SevenNet-l3i5 (machine-learned potential) predicts that orthorhombic Ni₅Ti in Cmmm (remark: without LO-TO splitting) has a maximum zone-center phonon frequency (no LO-TO splitting) of 272 cm-1.

HISS predicts that the orthorhombic AgMg₅Ba₆(100) surface in Cmmm (d_slab = 9.0 Å) has a calculated electronic band gap of 0.0 eV.

DFT (LDA) gives S-site Br (site 4 of 4) in trigonal CuTa₂S₄ in P3m1 (site fraction 1/16) (remark: doubtful: it includes the strain energy of another functional's geometry) a substitution energy of 0.9 eV.

r2SCAN+D3(BJ) gives a two-dimensional crystal of monoclinic Pt₂S₃Se in P2/m (1 layer thick) a calculated minimum direct band gap of 1.982 eV.

SOGGA11 gives Ti-site Mo (6-fold site) in cubic NiTi₂ in Fd-3m (site fraction 1/16) a substitution energy of 0.6 eV.

DFT-PBEsol gives the monoclinic In₂Au₅(100) surface in C2/c (d_slab = 13.1 Å) a workfunction of 4.6 eV.

DFT (LDA) gives the hexagonal Ga₂Cu₃Y(10-10) surface in P6₃/mmc (d_slab = 3.5 Å) a density of states within about 0.2 eV of the Fermi energy of 0.548 states/eV per atom.

N12-SX gives monoclinic Bi₄Sb₂Se₉ in C2/m a calculated electronic band gap of 0.9 eV.

DFT-r2SCAN predicts that tetragonal Ga₂AgInS₄ in I4/m has an optical reflectance for 589 nm light of 23.77 %, an index of refraction at 193 nm of 2.018 and a threshold energy for strong absorption (10 per micrometer) of 1.482 eV.

r2SCAN+D3(BJ) predicts that a two-dimensional crystal of rhombohedral ScBiTe₃ in R3m (thickness of 2 layers) (remark: doubtful) has an electron affinity of 5.2 eV.

HSEsol gives a slab model of the (100) surface of ZrMgSb (~11 Å thick, indexed on the ordered crystal's axes, outermost Mg replaced by Cd) a density of states within about 0.2 eV of the Fermi energy of 0.329 states/eV per atom.

r2SCAN+SOC gives a neutral Pd-site vacancy (12-fold site) in hexagonal Sn₂Pd₆Te in P-62m (27-atom host supercell, chemical potentials taken from the elemental phases) a formation enthalpy of 0.7 eV.

PET-OMat-S (machine-learned potential) predicts that the (10-10) surface of Ta2NiAl3 in P63/mmc (13.2 Å film) has an E_surf of 2.1 J/m².

DFT-HSE06 predicts that the (001) surface of PdAu3In2 in C2/m (8.9 Å film) has a calculated electronic band gap of 0.0 eV.

DFT-PBEsol gives a neutral Co-site vacancy (site 1 of 2) in tetragonal Co₈MoW₂Nb in P-4m2 (supercell size: 24 atoms) a density of states within about 0.4 eV of the Fermi energy of 1.462 states/eV per atom, a spin polarization around the Fermi energy of 0.13 %, a net spin magnetization integrated over the cell of 0.252 μ_B and a maximum site-projected spin moment of 0.494 μ_B.

rVV10 predicts that S-site Si in 2H-tungsten disulphide (site fraction 1/16) has a substitution energy of 3.7 eV.

r2SCAN-L gives a neutral Y-on-Ga antisite defect (site 1 of 3) in tetragonal Ga₃Y₄Mg in P4/mmm (32-atom host supercell, chemical potentials taken from the elemental phases) (remark: doubtful: it includes the strain energy of another functional's geometry) a formation enthalpy of 2.3 eV.

r2SCAN-L gives monoclinic Au₂RhIr₃La₄ in Cm a density of states within about 0.4 eV of the Fermi energy of 0.611 states/eV per atom and an energy relative to the composition-weighted average of La₂Rh₂Au and La₂Ir₂Au in their Cmmm forms of -1.477 meV per atom.

DFT-r2SCAN predicts that the orthorhombic Mo₂WVSi₈(010) surface in Cmm2 (d_slab = 3.9 Å) has a density of states within about 0.2 eV of the Fermi energy of 1.061 states/eV per atom.

DFT-r2SCAN predicts that Ag-site Cu in hexagonal Al₃Ag₂Sr in P6/mmm (site fraction 1/12) has a density of states within about 0.4 eV of the Fermi energy of 0.262 states/eV per atom.

DFT-r2SCAN predicts that the (001) surface of Pd6Au5In in Immm (12.5 Å film) has a calculated electronic band gap of 0.0 eV.

PET-OMAD-S (machine-learned potential) predicts that RbCdBiBr6 in P312 has a V/N of 38 Å³ per atom.

AM05 gives a slab model of the (101) surface of CoFe₄Si (~11 Å thick, indexed on the ordered crystal's axes, outermost Fe replaced by Mn) a density of states within about 0.2 eV of the Fermi energy of 0.840 states/eV per atom, a spin polarization around the Fermi energy of -6.15 % and a maximum site-projected spin moment of 3.894 μ_B.

DFT-r2SCAN gives the orthorhombic Pd₄PtMg(010) surface in Cmmm (d_slab = 17.4 Å) a density of states within about 0.2 eV of the Fermi energy of 1.012 states/eV per atom.